Computed values

short-circuited RuAl(110)/Hf0.5Zr0.5O2(001)/RuAl(110) capacitor with a ferroelectric Pca2_1 film, 8 cation planes thick, ordered alloy, CsCl-type RuAl strained to fit the film, abrupt single-domain model, polarization counted from cubic fluorite, with 1/2 N added for each outermost cation at its top interface, polarized toward the top interface, at the interface that the polarization points toward | r²SCAN+rVV10 (remark: not checked against measurements) | areal density of contacts from the film's Zr to the electrode's Ru 6.3 per nm² | shortest length of contacts from the film's Zr to the electrode's Ru 2.66 Å | mean length of contacts from the film's Zr to the electrode's Ru 3.09 Å | areal density of contacts from the film's Zr to the electrode's Al 6.3 per nm² | shortest length of contacts from the film's Zr to the electrode's Al 2.78 Å | mean length of contacts from the film's Zr to the electrode's Al 3.16 Å